Q: What does r²SCAN give for the (100) surface of Sr2As (I4/mmm) (7.1 Å film)?
A: The work function is 2.6 eV.

Task: estimate the r²SCAN result for the (101) facet of TaRu3Si2 (P4/mmm) (film thickness 11.1 Å).
Answer: work function 4.3 eV